DFT results

Q: What does r2SCAN+rVV10 with HSE06 band edges give for cubic rubidium fluoride (100)/cubic germanium (100), lattice match 2?
A: The valence band offset of RbF with respect to Ge is -4.92 eV and the conduction band offset of RbF with respect to Ge is 2.15 eV.